Crystal, Space group, Case, Method, Remark, Result
wurtzite zinc oxide, P6₃mc, "mercury-on-zinc substitution (Hg_Zn), minimum-energy configuration at every charge state", HSE06 hybrid DFT, not checked against measurements, change in formation energy at a hydrostatic volume change of -1.5% (charge 0) 128 meV; change in formation energy at a hydrostatic volume change of +1.5% (charge 0) -124 meV; change in formation energy at -2% biaxial strain in the (001) plane (charge 0) 161 meV; change in formation energy at +2% biaxial strain in the (001) plane (charge 0) -180 meV; change in formation energy at -1% strain under uniaxial stress along [100] (charge 0) 23 meV; change in formation energy at +1% strain under uniaxial stress along [100] (charge 0) -26 meV
Ti-for-Si substitution at the (101) twin interface in MnP-type NiSi, -, 1.01 nm² per solute atom, RPBE, not checked against measurements, segregation energy from a substitutional site in bulk NiSi (negative if bound) (most stable site) -0.91 eV
"near-interface Si dangling bond backed by three Si, HfO₂ on Si(001)", -, "0.6 Å into the Si from interface 1, the upper (001) face of Si against HfO2, total charge 0, reaction: Si• + NH3 → Si-NH2 + H", HISS, "one path at one site in one model; the bonds that change differ from those named; the released atom ends up bonded, not free; the products have a lower arrangement; not checked against measurements", energy of the final state relative to the neutral dangling bond alone and NH3 in the gas 0.77 eV
gaseous MoH2Cl, -, name: chlorodihydridomolybdenum, binary-encounter-Bethe (BEB) theory on G0W0 levels//ωB97X-D3(BJ), not checked against measurements, total electron-impact ionization cross section at 70 eV 10.3 Å²; total electron-impact ionization cross section at 100 eV 9.82 Å²; total electron-impact ionization cross section at 200 eV 7.59 Å²; total electron-impact ionization cross section at 500 eV 4.38 Å²; total electron-impact ionization cross section at 1000 eV 2.63 Å²
zinc-blende cadmium telluride, F-43m, "indium–vacancy complex (In_Cd–V_Te), in the q = +1 charge state", r2SCAN meta-GGA, -, Bader charge of Te (mean over 3 atoms 3.8 Å from the defect's centre) -0.62 e; Bader charge of Cd (mean over 3 atoms 3.9 Å from the defect's centre) 0.56 e; Bader charge of Te (mean over 6 atoms 4.8 Å from the defect's centre) -0.58 e; Bader charge of Te (mean over 3 atoms 5.5 Å from the defect's centre) -0.59 e
ordered Mg₀.₅Zn₀.₅Se, P-4m2, "niobium-on-zinc substitution (Nb_Zn), ordered alloy", DD-RSH-CAM, -, zero phonon line (electron capture at charge +2) 2.82 eV; relaxation energy (electron capture at charge +2) 0.42 eV; mean phonon energy (electron capture at charge +2) 31 meV; lower bound on the Huang Rhys factor (electron capture at charge +2) 13.6; classical barrier to nonradiative capture (electron capture at charge +2) 3.48 eV; emission peak if radiative (electron capture at charge +2) 2.40 eV
reaction Mo(Cp)* → Mo(cyclo[CCHCHCHCH])* + H* on Si-terminated Mo5Si3(110), -, -, RPBE//rev-vdW-DF2, -, activation barrier from the adsorbed reactant 1.68 eV
gaseous SiMe2(OMe)2, -, name: dimethoxydimethylsilane, binary-encounter-Bethe (BEB) theory on G0W0 levels//ωB97X-D3(BJ), not checked against measurements, total electron-impact ionization cross section at 12 eV 0.316 Å²; total electron-impact ionization cross section at 15 eV 1.83 Å²; total electron-impact ionization cross section at 20 eV 5.96 Å²; total electron-impact ionization cross section at 30 eV 12.2 Å²; total electron-impact ionization cross section at 50 eV 17.5 Å²; total electron-impact ionization cross section at 70 eV 18.8 Å²
monoclinic hafnium oxide, -, "carbon–niobium complex (C_O–Nb_Hf), charge 0, spin 1/2, on the O site with 4 Hf at a mean 2.20 Å, about C1 symmetry, nucleus: C with 1 Nb at 2.00 Å and 3 Hf at 2.26 to 2.37 Å, part of the defect and with the most spin", DD-PBE0 on HSE06 geometries, this charge is never the stable one, isotropic ¹³C hyperfine coupling a 30.4 MHz; axial ¹³C hyperfine coupling b (A∥ = a + 2b) 56.7 MHz; net spin on the atom (in its Voronoi cell) 0.690 electrons
gas-phase abstraction Ru(CH2CHCH2)2(cod) + H → Ru(cyclo[CH2CH2CHCHCH2CHCHCH])(CH2CHCH2)2 + H2, -, "cod: 1,5-cyclooctadiene", transition-state theory with Eckart tunneling on PBE0-D3(BJ)//ωB97X-D3(BJ), not checked against measurements, "log10 of the rate constant in cm³ molecule⁻¹ s⁻¹ (100 °C, high-pressure limit) -10.9; log10 of the rate constant in cm³ molecule⁻¹ s⁻¹ (200 °C, high-pressure limit) -10.8; log10 of the rate constant in cm³ molecule⁻¹ s⁻¹ (300 °C, high-pressure limit) -10.7; log10 of the rate constant in cm³ molecule⁻¹ s⁻¹ (400 °C, high-pressure limit) -10.6"
disilicon dinitride oxide, Cmc2₁, "vanadium-on-silicon substitution, total magnetic moment 1 μB for q = 0 and 2 μB for q = -1", HISS, such values missed their lab check, emission width at 0 K (electron capture at charge 0) 0.64 eV; emission width at 0 K (hole capture at charge -1) 0.64 eV
C, Fd-3m, "S on C's site next to interstitial H, net spin 1 μB at charge 0 and 0 μB at charge -1", r2SCAN meta-GGA, one charge would lose its carrier to a band, mass-weighted displacement ΔQ between the charge states (0/-1) 0.64 amu^½ Å; largest displacement of an atom between the charge states (0/-1) 0.09 Å
amorphous oxide with a metal composition of In:Ga:Zn = 1:3:2, -, "O atom (bonded to 1 In, 2 Ga and 1 Zn at 1.88 to 2.29 Å), defect-free, melt-quenched sample 6", r2SCAN with semicore states, such values missed their lab check; a learned potential made the glass, quadrupole coupling C_Q of ¹⁷O 2.73 MHz
amorphous oxide with a metal composition of In:Ga:Zn = 3:2:1, -, "O atom (bonded to 2 In, 1 Ga and 1 Zn; 3.25 Å from the defect) at interstitial H (charge -1; as a hydroxyl; nearest metals Ga at 2.3 Å, Ga at 2.6 Å, Zn at 2.6 Å, Ga at 2.7 Å and In at 2.9 Å)", LAK on r2SCAN geometries, "such values missed their lab check; a learned potential made the glass; it may ionize in a larger cell; metals trap two of the electrons, and in HSE06 such forms are almost never as stable as charge +1", quadrupole coupling C_Q of ¹⁷O 3.56 MHz
antipolar orthorhombic (Pbca) Hf0.5Zr0.5O2 with Ho on 12.5% of the cation sites and compensating vacancies on 3.12% of the O sites, -, "stress-free, one quasi-random Hf14Zr14Ho4O62 cell", DFT (PBEsol), not checked against measurements, shortest edge of the pseudocubic cell 5.055 Å; middle edge of the pseudocubic cell 5.117 Å; longest edge of the pseudocubic cell 5.250 Å
4H-SiC, P63mc, "C on Si's site next to Mg on Si's site, on the quasi-cubic site of Si and the quasi-cubic site of Si, net spin 1 μB at charge -1 and 0 μB at charge -2", HISS, such values missed their lab check, vertical emission energy if radiative (electron capture at charge -1) 1.30 eV; vertical photoionization energy (electron release from charge -2) 2.31 eV; vertical emission energy if radiative (hole capture at charge -2) 1.37 eV; vertical photoionization energy (hole release from charge -1) 2.38 eV
Co atom inserted into amorphous La₂O₃, -, "charge state q = +2, electron chemical potential at midgap, average over the cells' most stable sites", r2SCAN+rVV10 on r2SCAN geometries, not checked against measurements; a learned potential made the glass; the glass settled further in some cells, solution energy (against bulk Co) 0.49 eV; solution energy (against a free Co atom) -4.40 eV
bare Cu(110) surface, -, "C atom (in C6H5CoO; bonded to H, 2 C and Co, and to Cu of the surface; one of 2 alike) of the adsorbed product of the step CoCp(CO)2 → Co(C5H5)(CO)* + CO*, surface concentration Γ = 0.93 nm⁻²", RPBE ΔSCF on r2SCAN+rVV10 geometries, not checked against measurements; the product may have lower forms, "core-level C 1s binding-energy shift (relative to C bonded to H, 2 C and Co in gaseous CoCp(CO)2, after adding the adsorbate-free surface's work function) -1.89 eV"
amorphous Ga-Zn oxide (Ga:Zn = 5:1), -, "O atom (bonded to 3 Ga; 2.91 Å from the defect) at an O vacancy (charge +2; the missing O was bonded to 3 Ga; nearest metals Ga at 2.2 Å, Ga at 2.3 Å, Ga at 2.4 Å, Ga at 2.9 Å and Ga at 3.3 Å)", HSE06 on r2SCAN geometries, such values missed their lab check; a learned potential made the glass, quadrupole coupling C_Q of ¹⁷O 6.60 MHz
clean RuAl(110), -, "ordered monolayer of the thiol C12H26S (R-SH → RS* + ½ H2, R = dodecyl), areal density 5.32 nm⁻², 2-molecule supercell", BEEF-vdW on rev-vdW-DF2 geometries, this kind of calculation missed its lab check; r2SCAN+rVV10's magnetism here may be an artefact; such changes were mostly too negative, change in work function on coating -1.31 eV
wet-etch step in which H₃PO₄ in water breaks the Ga-N bond of the GaN cluster model Ga(NH₂)₂(NH₃)-NHGa(NH₂)₂(NH₃), -, "with 3 extra explicit water molecules and 1 M etchant, route where the new group first attaches to the metal", B3LYP-D4/C-PCM, "this method missed its lab check; the metal has fewer neighbors than in many solids, so may react far more easily than its film; the metal may hold too few waters; ωB97M-V's barriers on metals are below measured ones; forms with a further bridge, which can be much lower, were left out", Gibbs energy rise at 25 °C (between the two points that set ωB97M-V's barrier) 41.2 kJ/mol
cubic Sc2O3, Ia-3, "Al on Sc's site next to N on O's site, charge +4, C1 symmetry, local vibrational mode: the highest of 6 found about its light atoms", r2SCAN meta-GGA, "its lab check passed, but had no case like this", isotope shift of the harmonic wavenumber (¹⁵N in place of ¹⁴N at the defect's N) -25.3 cm-1
beryllium-doped GaP (F-43m) with a dopant concentration of 3.9×10²⁰ atoms/cm³ (1.56% of the gallium replaced), -, "periodic neutral impurities, r2SCAN lattice of the undoped host, spin-orbit coupling neglected", r2SCAN meta-GGA, not checked against measurements, calculated band gap of the undoped host 1.851 eV
monoclinic zirconia, -, "ruthenium-on-zirconium substitution (Ru_Zr), charge -1, spin 1/2, about C1 symmetry, nucleus: Zr with 7 O at 2.05 to 2.27 Å, 3.17 Å from the atom with the most spin", HSE06 hybrid DFT, not checked against measurements, quadrupole coupling eQVzz/h of ⁹¹Zr -21.0 MHz; field-gradient asymmetry η 0.06
pristine Mo(110), -, "band of the C-H stretch of CH3 bonded to two Mo and Pt (the 3rd highest in wavenumber of 3 such; one mode per cell) at the reacting site after the step Pt(MeCp)Me3 → Pt(MeCp)Me2* + Me*, cell area 1.1 nm²", r2SCAN+rVV10, "such values missed their lab check in r2SCAN+rVV10; other bonds also changed, which the equation doesn't show; the product may have lower forms", harmonic wavenumber 2206 cm-1; anharmonic wavenumber (Morse estimate) 2071 cm-1; harmonic wavenumber with D in place of H 1608 cm-1
GeSe₂ glass, -, "reaction Ge-Se + HBr → Ge-Br + H-Se of one molecule with one Ge-Se bond, one 2.36 Å bond taken as typical, in a 102° Ge–Se–Ge linkage with 4 Se on the attacked Ge and 2 Ge on the leaving-group Se, once the product has formed", r2SCAN+rVV10, a learned potential made the glass, Bader charge of the attacked Ge 1.08 e; Bader charge of the leaving Se -0.18 e; Bader charge of the molecule's Br -0.44 e; Bader charge of the transferred H -0.02 e
Rh(CH₂CHCH₂)(CO)₂* + O* → Rh(CH₂CHCH)(CO)₂* + OH* step on the (111) surface of Rh, -, -, harmonic transition-state theory on rev-vdW-DF2, this method missed its lab check on barriers; a ligand is bound by another atom than usual, "log10 of the backward rate constant in s⁻¹ (300 °C, per site at unit coverages) 2.2"
"missing O atom with S added, near the boundary of amorphous HfO₂ on amorphous InGaZnO₄", -, 5.7 angstroms inside the HfO₂ (amorphous) from interface 1, r2SCAN meta-GGA, one site in one model; one charge is only metastable; the passivant doesn't stay bonded at the defect; includes a wider rearrangement of the stack; an unsure charge correction; its depth differs with its charge; the same calculation in HSE06 missed its lab check, transition level above valence band of amorphous InGaZnO4 (+6/+5) 2.76 eV
ordered Hf₀.₅Zr₀.₅O₂, Pc, "fluorine–scandium complex (F_O–Sc_Hf), polar orthorhombic phase, Hf and Zr in alternate (001) planes, charge +1, spin 1/2, on the O site with 2 Hf and 1 Zr at a mean 2.11 Å, about C1 symmetry, nucleus: Sc with 6 O at 2.07 to 2.25 Å and 1 F at 2.15 Å, part of the defect, 2.25 Å from the atom with the most spin", HSE06 hybrid DFT, "transition-metal guests' couplings missed their lab check; a lower, rearranged state exists", principal ⁴⁵Sc hyperfine value (smallest in size) -7.53 MHz; principal ⁴⁵Sc hyperfine value (middle in size) -9.81 MHz; principal ⁴⁵Sc hyperfine value (largest in size) -10.5 MHz; core-polarization part of the isotropic ⁴⁵Sc hyperfine coupling 1.10 MHz
N₂O adsorbed on bare hexagonal La₂O₃(0001), -, "adsorbed as the whole molecule, 0.83 per square nanometre", ωB97M-V//r2SCAN+rVV10, -, adsorption energy (negative if bound) -0.35 eV
the gas-phase dissociation Te(NH2)(OtBu)⁺ → Te(NH2) + OtBu⁺ (rearranged), -, -, ωB97M-V//ωB97X-D3(BJ), not checked against measurements, dissociation energy at 0 K 0.58 eV
Si₄O₅N₂ glass, -, "reaction Si-O + H2 → Si-H + H-O of one molecule with one Si-O bond, at one 1.65 Å bond selected for low transition-state and product energies, attacked Si coordinated by 2 O and 2 N, leaving O by 2 Si, Si–O–Si angle 91°", r2SCAN+rVV10, not checked against measurements; a learned potential made the glass, energy of the molecule beside the bond before it reacts (relative to the free gas and the empty glass) 0.53 eV